{"compound": "ferroelectric orthorhombic hafnium oxide", "system": "under biaxial strain of +0.75% in the (001) plane", "method": "PBE", "mh* (harmonic average over directions) [m_e]": 1.892, "E(ε) − E(0) [meV atom⁻¹]": 1.499, "avg. in-plane stress (+ = tension) [GPa]": 3.106}
{"compound": "Ba₂LiNaAs₂", "space_group": "P6̄2m", "system": "under biaxial strain of +3% in the (101̄0) plane", "method": "PBE", "mh* (harmonic average over directions) [m_e]": 0.268, "E(ε) − E(0) [meV atom⁻¹]": 8.854, "avg. in-plane stress (+ = tension) [GPa]": 1.585}
{"compound": "Zn5SSe3Te", "space_group": "Imm2", "method": "r2SCAN+rVV10", "remark": "doubtful", "mh* (harmonic average over directions) [m_e]": 0.313}
{"compound": "MoSeTe", "space_group": "P-6m2", "system": "+0.75% biaxial strain in the (0001) plane", "method": "PBEsol", "remark": "doubtful: the gap is so narrow that the bands may be inverted", "mh* (harmonic average over directions) [m_e]": 0.910}
{"compound": "Al₂InPAs₂", "space_group": "I4̄m2", "system": "under 2 GPa", "method": "r2SCAN", "mh* (harmonic average over directions) [m_e]": 0.254}
{"compound": "BiSbI₆", "system": "free-standing 2D crystal, uniaxially strained by -1% along a shortest lattice vector", "method": "PBE", "remark": "doubtful", "mh* (harmonic average over directions) [m_e]": 2.408}
{"compound": "AlIn₂Cu₃O₆", "space_group": "C2/m", "system": "+2% axial strain in the [100] direction", "method": "PBEsol", "remark": "doubtful", "mh* (harmonic average over directions) [m_e]": 3.344}
{"compound": "ScSbSTe₂", "space_group": "R3m", "method": "PBE+D3(BJ)", "mh* (harmonic average over directions) [m_e]": 0.230, "Voigt–Reuss–Hill shear modulus [GPa]": 22.39, "Hill Young's modulus EH [GPa]": 55.66, "elastic modulus C11 [GPa]": 78.26, "elastic modulus C12 [GPa]": 27.02}
{"compound": "SrNb2O6", "space_group": "P4/mmm", "system": "+2.25% biaxial strain in the (001) plane, other dimensions held", "method": "PBEsol", "remark": "doubtful", "mh* (harmonic average over directions) [m_e]": 1.481}
{"compound": "Ag₂BaO₂", "space_group": "I4₁/amd", "system": "under biaxial strain of +1% in the (110) plane", "method": "PBEsol", "remark": "doubtful: the differences between the cells may be largely numerical noise or rounding", "mh* (harmonic average over directions) [m_e]": 0.569}
{"compound": "CsRbClI", "space_group": "P4mm", "system": "-3.6% biaxial strain in the (001) plane", "method": "LDA", "remark": "doubtful", "mh* (harmonic average over directions) [m_e]": 1.109}
{"compound": "Al₂GaInN₄", "space_group": "P6̄m2", "system": "under 2 GPa", "method": "LDA", "mh* (harmonic average over directions) [m_e]": 0.580}